Calculations on the aqueous GaF₂(H₂O)-OGa(OH)₂(H₂O) + HF₂⁻ reaction (Ga–O cleavage, Ga₂O₃ cluster model) (3 additional explicit H₂O, etchant at 1 mol L⁻¹, path starting with binding of the new group at the metal center) with ωB97M-V/SMD//B3LYP-D4 (remark: this method missed its lab check; the metal has fewer neighbors than in many solids, so may react far more easily than its film; the metal may hold too few waters; ωB97M-V's barriers on metals are below measured ones; forms with a further bridge, which can be much lower, were left out) yield an effective activation Gibbs energy at 25 °C (maximum rise above the lowest preceding minimum, reactants included) of 34.1 kJ mol⁻¹ and a common logarithm of the transition-state theory (TST) rate per bond per second in 1 molar etchant at 25 °C of 6.8. Calculations on the Si-Si bond-breaking attack of OH⁻(aq) on the SiH₂(OH)-Si(OH)₃ cluster model of silicon (associative pathway, 3 additional explicit waters, etchant concentration 1 mol/L) with r²SCAN-D4/SMD//B3LYP-D4 (remark: this method missed its lab check) yield an effective activation Gibbs energy at 25 °C (maximum rise above the lowest preceding minimum, reactants included) of 69.4 kJ mol⁻¹ and a common logarithm of the transition-state theory (TST) rate per bond per second in 1 molar etchant at 25 °C of 0.6. With LC-ωPBE-D3(BJ)/SMD//B3LYP-D4, we obtain for H₃O⁺-assisted cleavage of the Ti–N bond in Ti(OH)₃-NH₂ (a model cluster for the oxidized titanium nitride surface) by HF in water (explicit solvation by 3 extra waters, 1 molar etchant in preassociated form, bond from metal to entering group formed first) (remark: this method missed its lab check; the metal has fewer neighbors than in many solids, so may react far more easily than its film; the metal may hold too few waters; ωB97M-V's barriers on metals are below measured ones) an effective activation Gibbs energy at 25 °C (maximum rise above the lowest preceding minimum, reactants included) of 43.1 kJ mol⁻¹ and a log10(k_Eyring/s⁻¹) per bond at 25 °C with 1 mol/L pre-associated etchant of 5.2. Calculations on Si–O scission (cluster: Si(CH₃)(OH)₂-OSiH₃, model for: low-k SiCOH, etchant: aq. HF with H₃O⁺) (3 additional explicit water molecules, 1 M preassociated etchant, alternative associative pathway, not the lowest path found) with ωB97M-V/SMD//B3LYP-D4 (remark: this method missed its lab check) yield an effective activation Gibbs energy at 25 °C (maximum rise above the lowest preceding minimum, reactants included) of 64.4 kJ mol⁻¹. With LC-ωPBE-D3(BJ)/SMD//B3LYP-D4, we obtain for Si(NH₂)₃–N(CH₃)SiH₃ + H₃O⁺(aq) (Si–N acid hydrolysis, SiCN cluster model) (associative pathway, 3 additional explicit waters, etchant concentration 1 mol/L) (remark: this method missed its lab check; probably overstates the barrier, as another protonated group would leave first; ωB97M-V's Si-N barriers are far below those from measured etch rates) an effective activation Gibbs energy at 25 °C (maximum rise above the lowest preceding minimum, reactants included) of 64.3 kJ mol⁻¹ and a common logarithm of the transition-state theory (TST) rate per bond per second in 1 molar etchant at 25 °C of 1.5. With r²SCAN-D4/SMD//B3LYP-D4, we obtain for the aqueous cleavage of the Si-H bond of Si(OSiH3)(SiH3)(OH)-H (a cluster model of silicon with oxygen) by HF2⁻ (associative pathway, 3 additional explicit waters, etchant concentration 1 mol/L) (remark: this method missed its lab check) an effective activation Gibbs energy at 25 °C (maximum rise above the lowest preceding minimum, reactants included) of 38.7 kJ mol⁻¹ and a common logarithm of the transition-state theory (TST) rate per bond per second in 1 molar etchant at 25 °C of 6.0. Calculations on the aqueous cleavage of the Ga-N bond of [Ga(OH)3-NH2]⁻ (a cluster model of GaN in an alkali) by HF with H3O⁺ (3 further explicit waters, etchant at 1 mol/L, its parts already together, a path on which the metal first binds the new group) with PBE0-D3(BJ)/SMD//B3LYP-D4 (remark: this method missed its lab check; the metal has fewer neighbors than in many solids, so may react far more easily than its film; the metal may hold too few waters; ωB97M-V's barriers on metals are below measured ones) yield an effective activation Gibbs energy at 25 °C (maximum rise above the lowest preceding minimum, reactants included) of 39.5 kJ mol⁻¹ and a log10(k_Eyring/s⁻¹) per bond at 25 °C with 1 mol/L pre-associated etchant of 5.9. With LC-ωPBE-D3(BJ)/SMD//B3LYP-D4, we obtain for the aqueous Si(OSiH₃)F₂-OSiH₃ + H₂F₃⁻ reaction (Si–O cleavage, SiO₂ cluster model) (1 M etchant, 3 more waters treated explicitly, associative channel, distinct from the lowest-lying path found) (remark: this method missed its lab check) an effective activation Gibbs energy at 25 °C (maximum rise above the lowest preceding minimum, reactants included) of 42.4 kJ mol⁻¹. Calculations on Si(NH₂)₃–NHBH₂ + H₃O⁺(aq) (Si–N acid hydrolysis, SiBN cluster model) (1 M etchant, 3 more waters treated explicitly, associative channel, distinct from the lowest-lying path found) with DLPNO-CCSD(T)/CBS//B3LYP-D4 plus ωB97M-V/SMD solvation (remark: this method missed its lab check; ωB97M-V's Si-N barriers are far below those from measured etch rates) yield an effective activation Gibbs energy at 25 °C (maximum rise above the lowest preceding minimum, reactants included) of 134.5 kJ mol⁻¹. Calculations on the reaction of NH₂OH, via its O atom, with the MoO₃ cluster model MoO₂(OH)-OMoO₂OH that breaks the Mo–O bond in aqueous solution (3 additional explicit H₂O, etchant at 1 mol L⁻¹, path starting with binding of the new group at the metal center) with LC-ωPBE-D3(BJ)/SMD//B3LYP-D4 (remark: this method missed its lab check; rough, as its top isn't a saddle; the metal has fewer neighbors than in many solids, so may react far more easily than its film; the metal may hold too few waters; ωB97M-V's barriers on metals are below measured ones; forms with a further bridge, which can be much lower, were left out) yield an effective activation Gibbs energy at 25 °C (maximum rise above the lowest preceding minimum, reactants included) of 44.7 kJ mol⁻¹ and a common logarithm of the transition-state theory (TST) rate per bond per second in 1 molar etchant at 25 °C of 5.0. Calculations on H₃PO₄-mediated Si–N bond cleavage in the Si(OH)₃-NH₂ cluster model of SiN_x in water (1 further explicit water, etchant at 1 mol/L, associative path) with r²SCAN-D4/SMD//B3LYP-D4 (remark: this method missed its lab check; ωB97M-V's Si-N barriers are far below those from measured etch rates) yield an effective activation Gibbs energy at 25 °C (maximum rise above the lowest preceding minimum, reactants included) of 25.2 kJ mol⁻¹ and a common logarithm of the transition-state theory (TST) rate per bond per second in 1 molar etchant at 25 °C of 8.4. With ωB97M-V/C-PCM//B3LYP-D4, we obtain for the aqueous cleavage of the In-P bond of In(OH)2(H2O)-PH2 (a cluster model of InP) by water (3 further explicit waters, in pure water, hydrolysis) (remark: this method missed its lab check; rough, as its top isn't a saddle; the metal has fewer neighbors than in many solids, so may react far more easily than its film; the metal may hold too few waters; ωB97M-V's barriers on metals are below measured ones) an effective activation Gibbs energy at 25 °C (maximum rise above the lowest preceding minimum, reactants included) of 119.1 kJ mol⁻¹ and a log10 of the per-bond transition state theory rate in s⁻¹ at 25 °C in pure H2O of -8.1.